Simulation summary

CsRbPtCl6 (F-43m)
functional: r2SCAN+SOC
ΔE_mix vs. Fm-3m Cs2PtCl6 and Fm-3m Rb2PtCl6: 3.294 meV per atom